Computed values

With r²SCAN+rVV10, we obtain for tetrakis(dimethylamido)hafnium adsorbed on a full inhibitor layer of butyl(dimethylamino)dimethylsilane (bound by SiMe2(nBu)(NMe2) → SiC8H20N* + ½ H2; 1.3 per nm²), less one molecule per cell, on bare copper(111) (1.48 nm² cell) a shortest distance from the molecule's Hf to the surface's Cu of 3.19 Å, a shortest distance from the molecule's N to the surface's Cu of 2.09 Å, a height of the precursor's Hf above the undisturbed layer's top heavy atom of -1.5 Å and a net Bader charge of the adsorbed molecule of 0.03 e.
With transition-state theory on r²SCAN+rVV10 with RPBE's prefactor, we obtain for a single Hf adatom on the Ni(111) surface (remark: this method missed its lab check on barriers) a rate per path of hopping in the easiest direction (25 °C) of 1.5e+10 s⁻¹ and a rate per path of hopping in the easiest direction (100 °C) of 3.9e+10 s⁻¹.